Computed values

crystal, space group, system, functional, remark, result
ordered In0.25Al0.75As, P-43m, "cobalt at an interstitial site, ordered alloy", DD-RSH-CAM, a lower state may be missing; less sure for a partly filled d or f shell; this method missed its lab check, ε(2+/+) − E_v 0.97 eV; E_c − ε(2+/+) 1.28 eV
gas-phase ligand exchange Cu(iPr-amd) + SiH2Cl2 → CuH + SiHCl2N(C(CH3)(NCH(CH3)2))(CH(CH3)2), -, "iPr-amd: N,N'-diisopropylacetamidinate", PW6B95-D3(BJ)//ωB97X-D3(BJ), not checked against measurements, ΔH_rxn at 298 K -33.2 kJ mol⁻¹
"In-Ga-Zn oxide (amorphous, 3:2:1 metal atomic ratio)", -, "O atom (bonded to 3 In and 1 Ga; 3.97 Å from the defect) at interstitial H (charge -1; as a hydroxyl; nearest metals In at 2.6 Å, Zn at 2.6 Å, In at 2.7 Å, Ga at 2.8 Å and Ga at 3.0 Å)", HSE06 on r2SCAN geometries, "such values missed their lab check; a learned potential made the glass; it may ionize in a larger cell; metals trap two of the electrons, and in HSE06 such forms are almost never as stable as charge +1", ¹⁷O quadrupole coupling C_Q (eQV_zz/h) 1.79 MHz
MgZn7Se8, F-43m, "interstitial K, an ordered alloy, with the pure elements as reservoirs", rev-vdW-DF2 with HSE06 band edges, a lower state may be missing; not checked against measurements, energy of defect formation with the Fermi level at the gap centre 1.05 eV; most stable charge state with the Fermi level at midgap 1 e
the aqueous cleavage of the Ge-H bond of GeH2(GeH3)-H (a cluster model of germanium) by NH2O⁻, -, "3 further explicit waters, etchant at 1 mol/L, associative path", r2SCAN-D4/SMD//B3LYP-D4, this method missed its lab check; the change with temperature is unreliable; ωB97M-V's barriers for Ge and SiGe are far above those from measured etch rates, common logarithm of the transition-state theory (TST) rate per bond per second in 1 molar etchant at 80 °C -6.4
"SiH3N(CH3)2* → SiH2N(CH3)2* + H* on tetragonal WSi2(112), Si-terminated, 9.6 CO nm⁻² precoverage", -, surface cell area 1.24 nm², r2SCAN+rVV10//rev-vdW-DF2, "the same calculation in rev-vdW-DF2 missed its lab check on clean surfaces' barriers; the layer has a lower arrangement that the search missed; the barrier may be far too high, as the path may not begin at the reactant's lowest pose; the saddle has no imaginary mode on a rigid slab; the surface itself rearranges; counts from the reactant's rearranged layer; the search may have missed a lower arrangement of the layer; may include a further rebuilding of the surface; the layer is metastable; any barrier to entering the layer is left out", E_TS relative to the gas-phase reactant 0.30 eV
hydroxylated α-Al2O3(1-102) surface with 4.1 terminal and 4.1 bridging OH groups per nm², -, "surface Al atom (bonded to 5 O, and to O of the adsorbate; 1.6 Å below the adsorbate-free surface's top heavy atom; one of 2 alike) beside reacted acetylacetone (enol) (split into C5H7O2 (on Al) and H (on O)), coverage 0.82 × 10¹⁴ cm⁻²", HSE06 ΔSCF on r2SCAN+rVV10 geometries, other products may be lower, ΔBE(Al 2p3/2) vs. the substrate peak 0.55 eV
"In-Ga-Zn oxide (amorphous, 2:3:1 metal atomic ratio)", -, "O atom (of a hydroxyl; neighbours Ga at 1.91 Å (which has 4 O), Ga at 1.98 Å (5 O), In at 2.50 Å (6 O); H at 0.983 Å; 0.98 Å from the defect) at interstitial H (charge +1; as a hydroxyl; nearest metals Ga at 2.4 Å, Ga at 2.5 Å, Ga at 2.8 Å, Ga at 2.8 Å and In at 3.2 Å), spectrum broadened by 1 eV, photon energies calibrated using the experimental ZnO peak", LAK with a full core hole on r2SCAN geometries, not checked against measurements; a learned potential made the glass, maximum cross-section σ_max of the 1st of 2 O K-edge absorption peaks 1.37 Mb; oxygen K-edge photoabsorption cross section at peak 2 of 2 1.31 Mb